Calculated properties

crystal & space group & system & method & remark & result \\
\hline
alpha-quartz SiO2 & P3221 & Zr on Si's site next to Zr on Si's site, net spin 1 μB at charge +1 and 0 μB at charge 0 & HISS & it has rearranged away from the named sites; the pair isn't bound at some charges & mass-weighted displacement ΔQ between charge states +1 and 0 8.54 amu^½ Å; maximum atomic displacement between charge states +1 and 0 0.63 Å \\
zinc-blende CdTe & F-43m & Zr on Cd's site, net spin 0 μB at charge +2 and 1 μB at charge +1 & DFT-HSE06 & - & mass-weighted displacement ΔQ between charge states +2 and +1 3.03 amu^½ Å; maximum atomic displacement between charge states +2 and +1 0.07 Å \\
As_Al near the Al2O3/cation-terminated In0.5Ga0.5As(001) interface & - & 2.1 Å into the amorphous Al2O3 from interface 1, the upper cation-terminated (001) face of In0.5Ga0.5As against Al2O3, at a site bonded to 6 O & DFT-HSE06 & one site in one model; one charge is only metastable; this method missed its lab check; includes rebonding & mass-weighted displacement ΔQ between charge states +2 and +1 4.8 amu^½ Å \\
hexagonal gallium(III) nitride & - & Al–H defect pair (Al_Ga–H_i), total spin moment of 1 μB in the 0 charge state and 0 μB in the -1 charge state & DD-r2SCAN & one charge is never the lowest (negative U); the pair isn't bound at some charges & mass-weighted displacement ΔQ between charge states 0 and -1 2.04 amu^½ Å; maximum atomic displacement between charge states 0 and -1 0.23 Å \\
monoclinic HfO2 & P21/c & interstitial W, net spin 0 μB at charge 0 and 1 μB at charge -1 & DD-r2SCAN & the spin is unsure & mass-weighted displacement ΔQ between charge states 0 and -1 6.03 amu^½ Å; maximum atomic displacement between charge states 0 and -1 0.47 Å \\
β-gallia & C2/m & Ca–vacancy defect pair (CaGa–VGa), Ga sites: CN = 4 to O, d_avg = 1.84 Å, and CN = 6 to O, d_avg = 2.00 Å, M = 1 μB (q = +1), 2 μB (q = 0) & HISS & the same atoms are lower as another defect; the spin is unsure; may be a broken-symmetry spin state & mass-weighted displacement ΔQ between charge states +1 and 0 2.73 amu^½ Å; maximum atomic displacement between charge states +1 and 0 0.21 Å \\
2H-molybdenum(IV) sulfide & P6_3/mmc & vacancy on the S sublattice (VS), total spin moment of 0 μB in the 0 charge state and 1 μB in the -1 charge state & DFT-r2SCAN & may be a broken-symmetry spin state & mass-weighted displacement ΔQ between charge states 0 and -1 1.22 amu^½ Å; maximum atomic displacement between charge states 0 and -1 0.07 Å \\
zincblende zinc(II) sulfide & - & Cr substituting for Zn (CrZn), total spin moment of 4 μB in the 0 charge state and 5 μB in the -1 charge state & DD-r2SCAN & - & mass-weighted displacement ΔQ between charge states 0 and -1 2.17 amu^½ Å; maximum atomic displacement between charge states 0 and -1 0.09 Å \\
B4 zinc(II) oxide & - & Cu substituting for Zn (CuZn), total spin moment of 2 μB in the +1 charge state and 1 μB in the 0 charge state & DFT-HSE06 & - & mass-weighted displacement ΔQ between charge states +1 and 0 1.80 amu^½ Å; maximum atomic displacement between charge states +1 and 0 0.15 Å \\
argutite (germanium oxide) & - & Ta substituting for Ge (TaGe), total spin moment of 0 μB in the +1 charge state and 1 μB in the 0 charge state & HISS & - & mass-weighted displacement ΔQ between charge states +1 and 0 1.07 amu^½ Å; maximum atomic displacement between charge states +1 and 0 0.07 Å \\
C (carbon) & Fd-3m & Mg–vacancy defect pair (MgC–VC), total spin moment of 3 μB in the -1 charge state and 2 μB in the -2 charge state & DD-r2SCAN & the spin is unsure & mass-weighted displacement ΔQ between charge states -1 and -2 0.41 amu^½ Å; maximum atomic displacement between charge states -1 and -2 0.04 Å \\
antiferrodistortive strontium titanium oxide & - & Co substituting for Ti (CoTi), total spin moment of 4 μB in the -1 charge state and 3 μB in the -2 charge state & DFT-HSE06 & depends on the cell's size; may include a distortion of the host itself & mass-weighted displacement ΔQ between charge states -1 and -2 1.74 amu^½ Å; maximum atomic displacement between charge states -1 and -2 0.16 Å \\
silicon-I & - & Al–C defect pair (Al_Si–C_i), spin magnetic moments of 0 and 1 μB in charge states +1 and 0, respectively, metastable in charge state +1 & HISS & the same atoms are lower as another defect; one charge would lose its carrier to a band & mass-weighted displacement ΔQ between charge states +1 and 0 1.24 amu^½ Å; maximum atomic displacement between charge states +1 and 0 0.14 Å \\
Sb on Si's site near the interface of SiO2 on Si(001) (model 3) & - & 1.2 Å from interface 2 in a-SiO2, coordinated by 4 O & DFT-HSE06 & one site in one model; includes a wider rearrangement of the stack; not converged with the cell's size; this method missed its lab check; includes rebonding & mass-weighted displacement ΔQ between charge states 0 and -1 21.5 amu^½ Å \\
3C-silicon carbide & F-43m & Rh substituting for Si (RhSi), total spin moment of 1 μB in the 0 charge state and 2 μB in the -1 charge state & HISS & - & mass-weighted displacement ΔQ between charge states 0 and -1 0.88 amu^½ Å; maximum atomic displacement between charge states 0 and -1 0.09 Å \\
zincblende gallium(III) arsenide & - & Be–vacancy defect pair (BeGa–VAs), total spin moment of 1 μB in the -1 charge state and 0 μB in the -2 charge state & DFT-HSE06 & one charge is never the lowest (negative U); the pair isn't bound at some charges & mass-weighted displacement ΔQ between charge states -1 and -2 8.26 amu^½ Å; maximum atomic displacement between charge states -1 and -2 0.71 Å \\
zincblende SiGe & F-43m & Au substituting for Si (AuSi), chemically ordered alloy, total spin moment of 1 μ_B in the 0 charge state and 0 μ_B in the -1 charge state & DFT-r2SCAN & the spin is unsure & mass-weighted displacement ΔQ between charge states 0 and -1 1.75 amu^½ Å; maximum atomic displacement between charge states 0 and -1 0.07 Å \\
O_i point defect near the interface of a-HfO2 on a-InGa3Zn2O8 & - & z = 0.7 Å into a-HfO2 (z = 0 at interface 1), nearest bonded atoms 2 O at q = +2, 2 Hf and 2 Zn at q = -2 & DFT-HSE06 & one site in one model; includes a wider rearrangement of the stack; not converged with the cell's size; this method missed its lab check; includes rebonding & mass-weighted displacement ΔQ between charge states 0 and -2 16.3 amu^½ Å \\
cubic scandium(III) oxide & - & N substituting for O (NO), total spin moment of 1 μB in the 0 charge state and 0 μB in the -1 charge state & DFT-r2SCAN & - & mass-weighted displacement ΔQ between charge states 0 and -1 1.58 amu^½ Å; maximum atomic displacement between charge states 0 and -1 0.11 Å \\
periclase (magnesia) & - & Au substituting for Mg (AuMg), total spin moment of 0 μB in the +3 charge state and 1 μB in the +2 charge state & HISS & - & mass-weighted displacement ΔQ between charge states +3 and +2 1.57 amu^½ Å; maximum atomic displacement between charge states +3 and +2 0.23 Å \\
wurtzite aluminum nitride & - & Sr substituting for Al (SrAl), spin magnetic moments of 3 and 2 μB in charge states +2 and +1, respectively, metastable in charge state +1 & DFT-r2SCAN & the spin is unsure; one charge would lose its carrier to a band & mass-weighted displacement ΔQ between charge states +2 and +1 1.73 amu^½ Å; maximum atomic displacement between charge states +2 and +1 0.14 Å \\
HfZrO4 & Pc & Au on Hf's site, net spin 1 μB at charge -2 and 0 μB at charge -3 & DFT-HSE06 & it has rearranged away from the named sites & mass-weighted displacement ΔQ between charge states -2 and -3 12.26 amu^½ Å; maximum atomic displacement between charge states -2 and -3 0.81 Å \\
cubic yttrium(III) oxide & Ia-3 & Ni substituting for Y (NiY), yttrium site having 6 oxygen neighbours, mean distance 2.28 Å, excess of spin-up over spin-down worth 1 μB at charge -2 and 0 μB at charge -3, charge -2 relaxed to a metastable form & DFT-r2SCAN & it has rearranged away from the named sites & mass-weighted displacement ΔQ between charge states -2 and -3 3.65 amu^½ Å; maximum atomic displacement between charge states -2 and -3 0.42 Å \\
Ga vacancy near the Si3N4/Al0.25Ga0.75N interface, polar faces & - & depth 3.2 Å into Al0.25Ga0.75N from interface 1 (metal-face Al0.25Ga0.75N(0001)/Si3N4 interface), bonded to 4 N & DFT-HSE06 & one site in one model; the defect moves or rebonds away from this site; this method missed its lab check; includes rebonding & mass-weighted displacement ΔQ between charge states +3 and 0 12.4 amu^½ Å \\
m-zirconium oxide & - & Y substituting for Zr (YZr), total spin moment of 1 μB in the 0 charge state and 0 μB in the -1 charge state & DFT-HSE06 & the same atoms are lower as another defect & mass-weighted displacement ΔQ between charge states 0 and -1 2.64 amu^½ Å; maximum atomic displacement between charge states 0 and -1 0.17 Å \\
diamond-cubic germanium & Fd-3m & vacancy–O defect pair (V_Ge–O_i), total spin moment of 1 μB in the -1 charge state and 0 μB in the -2 charge state & DFT-r2SCAN & - & mass-weighted displacement ΔQ between charge states -1 and -2 2.66 amu^½ Å; maximum atomic displacement between charge states -1 and -2 0.22 Å \\
interstitial H near the interface of amorphous ZrO2 on amorphous Al2O3 & - & 1.4 Å into the amorphous Al2O3 from interface 2, bonded to 1 O at charge +1, bonded to 1 Zr at charge -1 & DFT-HSE06 & one site in one model; includes a wider rearrangement of the stack; its depth differs with its charge; this method missed its lab check; includes rebonding & mass-weighted displacement ΔQ between charge states +1 and -1 16.5 amu^½ Å \\
corundum (aluminium oxide) & - & Li substituting for Al (LiAl), total spin moment of 0 μB in the 0 charge state and 1 μB in the -1 charge state & DFT-HSE06 & - & mass-weighted displacement ΔQ between charge states 0 and -1 4.91 amu^½ Å; maximum atomic displacement between charge states 0 and -1 0.83 Å \\
O_i point defect near the interface of a-Al2O3 on a-InGaZnO4 & - & 1.5 Å from interface 2 inside amorphous InGaZnO4, coordinated by 1 Al + 1 O in the 0 charge state and by 1 Al + 2 In in the -2 state & DFT-HSE06 & one site in one model; includes a wider rearrangement of the stack; not converged with the cell's size; this method missed its lab check; includes rebonding & mass-weighted displacement ΔQ between charge states 0 and -2 18.0 amu^½ Å \\
rutile TiO2 & P42/mnm & Cu on Ti's site, net spin 5 μB at charge +2 and 4 μB at charge +1, in a metastable form at charge +1 & DD-r2SCAN & the same atoms are lower as another defect; depends on the cell's size & mass-weighted displacement ΔQ between charge states +2 and +1 3.19 amu^½ Å; maximum atomic displacement between charge states +2 and +1 0.21 Å \\
β-silicon nitride & - & P–vacancy defect pair (PSi–VN), 3-fold Si-coordinated N site, mean distance 1.74 Å, total magnetic moment 1 μB for q = -1 and 0 μB for q = -2 & DD-r2SCAN & one charge is never the lowest (negative U) & mass-weighted displacement ΔQ between charge states -1 and -2 2.87 amu^½ Å; maximum atomic displacement between charge states -1 and -2 0.38 Å \\
vacant O site near the boundary between HfO2 and GaAs(110) & - & d = 5.4 Å from interface 1 (upper GaAs(110)/a-HfO2 interface) into amorphous HfO2, coordinated by 3 Hf & DFT-HSE06 & one site in one model; a metastable level; the glass itself may hold the carrier; not converged with the cell's size; a lower structure may be missing; this method missed its lab check; includes rebonding & mass-weighted displacement ΔQ between charge states +2 and +1 7.0 amu^½ Å \\